Computed values

## ordered Sn0.25Ge0.75S (Pmmm, No. 47), at 1 GPa
r²SCAN results
D(E) averaged from about 0.2 eV below to about 0.2 eV above EF: 0.026 states/eV per atom